Calculated properties

Calculations on GaMg2Sr2 in C2/c with r²SCAN yield a 4s-projected electron count per Ga site in the occupied bands of 1.7, an occupied Ga 4s band center relative to the Fermi level of -5.86 eV, a 4p-projected electron count per Ga site in the occupied bands of 3.7 and an occupied Ga 4p band center relative to the Fermi level of -1.52 eV. With r2SCAN+rVV10, we obtain for ReF5 (rhenium pentafluoride) in C2/c a 5d-projected electron count per Re site in the occupied bands of 4.0, a mean energy of the filled rhenium 5d states measured from the valence band edge of -4.80 eV, a 2p-projected electron count per F site in the occupied bands of 5.4 and a mean energy of the filled fluorine 2p states measured from the valence band edge of -5.05 eV.